DFT results

| Formula | Symmetry | System | Functional | Remark | Result |
|---|---|---|---|---|---|
| a bilayer of α-In2Se3-type Ga2S3 (fourfold side down) on α-In2Se3-type Ga2S3 (fourfold side up) in AcBbA BcCaB stacking | - | sites lettered from the bottom, anions in capitals | optB86b-vdW | not checked against measurements; sensitive to the choice of valence shells | interlayer spacing between the facing atomic planes 3.124 Å |
| Si2Cl6 adsorbed on Si-terminated C54-TiSi2(111) | - | - | RPBE//rev-vdW-DF2 | the same calculation in rev-vdW-DF2 missed its lab check | adsorption energy (negative if bound) 0.38 eV; formation energy (against HCl(g), SiH4(g) and H2(g)) -3.63 eV |
| association equilibrium [MoO3F(OH)]²⁻ + HF ⇄ [MoO3F2(H2O)]²⁻ in aqueous medium | - | - | r2SCAN-D4/SMD//B3LYP-D4 with no outer waters | not checked against measurements, and ωB97M-V/SMD's mean absolute error on binding constants is 8.1 log units | log10 of the equilibrium constant at 25 °C 5.7 |
| the reaction CH3C(O)CHCCH2* → CH3C(O)CHCCH* + H* on Mo(321) | - | - | harmonic transition-state theory on rev-vdW-DF2 | this method missed its lab check on barriers | log10 of the forward rate constant in s⁻¹ (200 °C) 9.7; log10 of the forward rate constant in s⁻¹ (300 °C) 10.3; log10 of the forward rate constant in s⁻¹ (400 °C) 10.8; log10 of the backward rate constant in s⁻¹ (300 °C, per site at unit coverages) 2.0; log10 of the reaction probability per collision from the gas (300 °C) 0.0 |
| W substituting for Ga, with H added, near the a-SiO2/a-InGaZnO4 interface | - | 2.7 Å into the a-InGaZnO4 from interface 1 | hybrid DFT (HSE06) | one site in one model; includes a wider rearrangement of the stack; an unsure charge correction; the passivant doesn't stay bonded at the defect; its depth differs with its charge; not checked against measurements | passivation reaction energy (negative if exothermic) exchanging atoms with H2 molecules (Fermi level at mid-gap of amorphous InGaZnO4) -1.82 eV |
| cluster of 6 Au atoms on Cu(111) | - | minimum-energy configuration found, non-reacted with the surface | r2SCAN+rVV10 | this method missed its lab check; a larger cell may hold a lower, longer shape | binding energy per atom against isolated adatoms (positive if bound) 0.22 eV; energy to detach one atom as an isolated adatom 0.46 eV; energy per atom relative to the bulk metal 0.14 eV; binding energy per atom against free atoms (positive if bound) 3.68 eV; energy to split into adsorbed clusters of 4 and 2 atoms 0.69 eV; energy to split into adsorbed clusters of 3 and 3 atoms 0.54 eV |
| gas-phase reaction Zr(MeCp)Et3 → Zr(MeCp)Et2 + Et | - | - | ωB97M(2)//PBE0-D3(BJ) | not checked against measurements | bond dissociation enthalpy at 298 K 264.2 kJ/mol |
| diamond cubic silicon | Fd-3m, #227 | O in an interstitial position neighboring C in an interstitial position, charge 0, Cs symmetry, atom: the defect's O, with 3 Si as neighbours | DFT (r2SCAN) | - | on-site force constant (stiffest axis, with all other atoms held) 29.0 eV/Å²; on-site force constant (middle axis, with all other atoms held) 11.6 eV/Å²; on-site force constant (softest axis, with all other atoms held) 4.27 eV/Å² |